Simulation summary

## triclinic C30H24CdN4O8 (P-1)
r²SCAN+rVV10 results
nitrogen 2p occupation number per atom: 3.7
normalized first moment of the occupied N 2p projected density of states about the VBM: -5.32 eV
hydrogen 1s occupation number per atom: 0.6
normalized first moment of the occupied H 1s projected density of states about the VBM: -6.06 eV
cadmium 4d occupation number per atom: 10
normalized first moment of the occupied Cd 4d projected density of states about the VBM: -6.17 eV

## tetragonal PtNi4Y2Ge3 (P-4m2)
r2SCAN results
germanium 4s occupation number per atom: 1.4
DOS-weighted average of E − EF over occupied Ge 4s states: -9.36 eV
germanium 4p occupation number per atom: 3.1
DOS-weighted average of E − EF over occupied Ge 4p states: -3.63 eV

## orthorhombic Bi3PbO7 (C222_1)
r2SCAN results
lead 6s occupation number per atom: 0.9
normalized first moment of the occupied Pb 6s projected density of states about the VBM: -7.57 eV
lead 6p occupation number per atom: 0.9
normalized first moment of the occupied Pb 6p projected density of states about the VBM: -4.15 eV
bismuth 6s occupation number per atom: 1.7
normalized first moment of the occupied Bi 6s projected density of states about the VBM: -8.62 eV

## tetragonal AgIrMg5 (P4/mmm)
r2SCAN results
iridium 5d occupation number per atom: 8.9
DOS-weighted average of E − EF over occupied Ir 5d states: -2.26 eV
silver 4d occupation number per atom: 9.9
DOS-weighted average of E − EF over occupied Ag 4d states: -5.35 eV